Calculated properties

r2SCAN with HSE06 band edges gives Mg vacancy in MgCdSi2P4 [I-4] a no. of unpaired e⁻ (charge -1) of 1 and a no. of unpaired e⁻ (charge -2) of 0.00. r2SCAN with HSE06 band edges predicts that S on Ga's site in GaPSeS3 [P1] has a no. of unpaired e⁻ (charge +2) of 1, a no. of unpaired e⁻ (charge +1) of 0.00, a no. of unpaired e⁻ (charge 0) of 1 and a no. of unpaired e⁻ (charge -1) of 0.00.